formula  symmetry  method  remark  ω_max(Γ) [1/cm]
AsNbO4  #2  MACE-MPA-0+D3(BJ) (machine-learned potential)  without LO-TO splitting  847